| Compound | Symmetry | Case | Method | Remark | Hole mass (harmonic mean over directions) [m_e] |
|---|---|---|---|---|---|
| tetragonal barium copper gold arsenide Ba4CuAuAs2 | P4/mmm | - | rSCAN | - | 0.206 |
| monoclinic lanthanum molybdenum nitride LaMoN3 | P21/m | -1% isotropic strain within the (001) plane | DFT (r2SCAN) | doubtful | 1.452 |